DD-PBE0 on HSE06 geometries gives Au on Si's site in 3C-SiC (F-43m) (3C polytype, charge +1, spin 1, about C1 symmetry, nucleus: C with 4 Si at 1.88 to 1.89 Å, 2.92 Å from the atom with the most spin, mean of 3 alike) (remark: the ground state is unsure) a ¹³C isotropic hyperfine parameter a_iso of 6.69 MHz, an anisotropic ¹³C HFC A_aniso (A∥ = A_iso + 2A_aniso) of 2.00 MHz and an integrated spin magnetization in the atom's Voronoi volume of 0.036 electrons. RPBE//rev-vdW-DF2 predicts that RuO(cymene) adsorbed on Ru(10-15) precovered with 8.9 O per nm² (1.69 nm² cell, cymene: p-cymene) (remark: the same calculation in rev-vdW-DF2 missed its lab check on clean surfaces; the layer rearranges into a higher form than its reference, and a lower one may exist; a bond is so stretched that an adsorbate may be little more than its pieces; the layer has a lower arrangement that the search missed; the search may have missed a lower arrangement of the layer; it binds differently on the clean surface) has a shift in adsorption energy vs. the clean surface (positive if weaker) of 1.50 eV. optB86b-vdW on r2SCAN geometries predicts that dissolved Bi in Mo (Im-3m) (remark: the same calculation in r2SCAN missed its lab check on differences between solutes) has an activation energy for vacancy-mediated diffusion at equilibrium, referenced to the most stable site of 3.75 eV. r2SCAN+rVV10 predicts that the ligand transfer F* + SiCl3(CH3) → Cl* + SiFCl2(CH3), which hands Cl to a top Al atom (originally bonded to 4 F and 2 O) on non-crystalline AlOF (surface unit cell of 1.39 nm²) (remark: one site of one small amorphous model; the starting site has a lower form) has an atomic charge of the reacting Al atom at the transition state from Bader analysis of 2.62 e, an atomic charge of the reacting F atom at the transition state from Bader analysis of -0.90 e, an atomic charge of the reacting Si atom at the transition state from Bader analysis of 2.98 e and an atomic charge of the reacting Cl atom at the transition state from Bader analysis of -0.78 e. PBE0-D3(BJ)//ωB97X-D3(BJ) gives the gas-phase proton-transfer reaction WH₃(O)F + H₂ → WH₄(O) + HF (remark: the same calculation in ωB97M-V missed its lab check on transition metals' reaction enthalpies) a 298 K reaction enthalpy of 181.2 kJ mol⁻¹. rev-vdW-DF2 gives the band of the Si-O stretch of OH bonded to Si (mixed with the bend of OH bonded to Si; motion of the slab's own bonds; the higher in wavenumber of 2 such; one mode per cell) at the reacting site after the step O-H* + SiCl4 → O-SiCl3* + HCl on a-SiO₂ terminated by OH at an areal density of 4.1 nm⁻² (1.5 nm² supercell) (remark: one small patch, and a learned potential made the glass; the product may have lower forms) a mean bond distance of the stretching bonds of 1.644 Å. r2SCAN gives an O atom (bonded to 2 In and 1 Ga; 2.98 Å from the defect) at interstitial H (charge +1; as a hydroxyl; nearest metals In at 2.6 Å, In at 2.6 Å, In at 2.8 Å, Ga at 2.8 Å and Ga at 3.0 Å) in indium gallium oxide (amorphous, 2 In per 1 Ga) (remark: not checked against measurements; a learned potential made the glass; without the cell's charged background, about 0.2 eV higher per unit of positive charge; with the core hole its sign may differ) an initial-state ΔBE(O 1s) vs. the O mean in the defect-free film of 0.34 eV and an O 1s binding energy shift without final-state effects, relative to the same atom in the absence of the defect of 0.12 eV. r2SCAN gives an O atom (bonded to 2 In and 1 Ga; 2.46 Å from the defect) at an O vacancy holding one H (charge -1; as H on metal; the missing O was bonded to 3 In and 1 Ga; nearest metals Ga at 2.0 Å, In at 2.3 Å, In at 2.3 Å, In at 2.4 Å and Ga at 2.8 Å) in amorphous 2:3:1 indium-gallium-zinc oxide (remark: such values missed their lab check; a learned potential made the glass; it may ionize in a larger cell; metals trap two of the electrons, and in HSE06 such forms are almost never as stable as charge +1; includes a lasting rearrangement of the glass; the sign means little, as η is near 1) an electric quadrupole coupling constant C_Q of the O-17 nucleus of 2.26 MHz and a quadrupolar asymmetry parameter ηQ of 0.96.